Ra2CuO2Br (R-3m) | r²SCAN + SOC | VB spin splitting: 0.00 meV | valence-band spin-splitting constant: 0.00 eV Å | spin splitting ΔCB: 0.00 meV | conduction band spin splitting parameter αc: 0.00 eV Å
MgCr2V2S8 (Imm2, No. 44) | r²SCAN shifted to the HSE06 gap | static refractive index n(0): 3.37 | clamped-ion dielectric permittivity ε(∞): 11.3 | refractive index n (λ = 589 nm): 3.20 | birefringence Δn at long wavelengths: 0.428 | birefringence Δn at 589 nm: 0.272 | optical absorption edge at 1 μm⁻¹ (direct transitions only): 0.79 eV